Computed values

Compound	Space group	System	Theory	Result
VW12Mo11O48	Cmmm	-	r²SCAN+U	ρ 8.04 g/cc; energy above the convex hull of competing phases 0 meV/atom
CuHgSe2	I-42d	(110) surface	r²SCAN+rVV10	E$_{vac}$ − E$_F$ 5.67 eV
keatite silicon(IV) oxide	-	Cr substituting for Si	the study of a defect (r²SCAN, against HSE06's band edges)	energy of formation of the defect with the Fermi energy at the gap centre, in the growth limit that favours it 1.42 eV
MnRuP (manganese ruthenium phosphide)	P-62m, no. 189	-	DFT (r2SCAN)	surface energy of the most stable facet and termination 1.54 J/m2
Tl2TiGe3O9	P63/m	-	hybrid DFT (HSE06)	calculated band gap 4.13 eV
Mn$_3$Ir intermetallic	P6$_3$/mmc, no. 194	-	DFT (r2SCAN)	bulk modulus B$_0$ 136 GPa
bismuth orthoniobate (BiNbO$_4$)	I4$_1$/a, no. 88	(0 0 1) facet	band alignment in G0W0 (on r²SCAN's bands)	quasiparticle ionisation energy (IE) from G_0W_0 8.15 eV; E$_{vac}$ − E$_{CBM}$ (G_0W_0) 3.88 eV
LaMgPd	P-62m	-	DFT (PBEsol)	shear modulus μ 24 GPa; Young modulus 64 GPa